Calculated properties

Within SOGGA, Ga2Hf3O2Zr3 (space group Cm, no. 8) is found to have a formation energy of -1.4 eV/atom.